Simulation summary

## ZrTa2VSi2 [Cm]
DFT-r2SCAN results
mean distance d_avg of the 15 nearest atoms from the V site: 3.016 Å